DFT results

Within r2SCAN+rVV10, the reaction O-H* + SiMe2(NMe2)2 → O-SiMe2(NMe2)* + HNMe2 (SiMe2(NMe2)2 = bis(dimethylamino)dimethylsilane) on amorphous SiO2 with 4.1 OH per nm² (1.45 nm² cell) (remark: one patch of a glass that a learned potential made; the slab has a lower form) is found to have a H–N separation at the saddle point for the bond that forms of 1.02 angstrom, a Si–O separation at the saddle point for the bond that forms of 2.20 angstrom, an O–H separation at the saddle point for the bond that breaks of 1.95 angstrom, a Si–N separation at the saddle point for the bond that breaks of 1.93 angstrom, a TS imaginary frequency (lower bound) of 80 cm⁻¹ and a zero-point energy difference between the transition state and the separated reactants of 0.21 eV.